First-principles data

r²SCAN run on interfacial P-site Se in the In0.5Al0.5P/In0.5Ga0.5P(001) heterostructure, 1.55 x 10^14 cm^-2 finished: segregation energy E_seg from the In0.5Ga0.5P interior = 0.04 eV, segregation energy E_seg from the In0.5Al0.5P interior = -0.04 eV, energy change on moving the impurity from the interior of In0.5Ga0.5P to the interior of In0.5Al0.5P = 0.08 eV
r²SCAN+rVV10 run on Ni3Ge (100)/TiP2S6 (110) stack (remark: this method failed a lab check: work of separation) finished: work of interfacial separation = 2.71 J m-2
r²SCAN+rVV10 run on Sn (100)/tungsten carbide-type MoC (10−11) stack finished: work of separation (WoS) = 2.44 J m-2, W_adh (upper limit 2 × metal surface energy) = 1.19 J m-2, Young–Dupré contact angle = 0 deg, interface distance d_int = 2.21 Å
r²SCAN+rVV10 run on Lu2Ti2O7 (110)/Gd2Sn2O7 (110) stack finished: work of interfacial separation = 3.03 J m-2, minimum distance across the interface d_min = 1.93 Å
r²SCAN+rVV10 with HSE06 band edges run on Ni3Sn4 (001) on an AlInAs2 (100) [zincblende (110)] substrate (remark: this method failed a lab check: a barrier's change between two metals on one substrate) finished: barrier height ΦBn = 0.41 eV, barrier height ΦBp = 0.99 eV
r²SCAN+rVV10 run on CuAl (001)/CaHCl (001) stack finished: minimum distance across the interface d_min = 2.48 Å, interface dipole = 1.00 eV
r²SCAN run on Sb-doped type-A NiSi2/Si(111) interface (Sb on Si site), 1.95 x 10^14 cm^-2 (remark: a nearly equal site gives another shift; a lone dopant may differ; an idealized interface; this method failed its lab check) finished: segregation energy from bulk Si = -0.56 eV, segregation energy E_seg from the NiSi2 interior = -1.34 eV, partition energy in NiSi2 relative to Si = 0.78 eV, electron Schottky barrier height shift, doped minus undoped = -0.26 eV
r²SCAN with HSE06's opening run on amorphous SiO2/largely crystalline HfO2 with a mixed oxide layer of 75% Al and 25% Gd (remark: a learned potential made the glass; 4f levels left out) finished: calculated electronic band gap of the slab model = 4.996 eV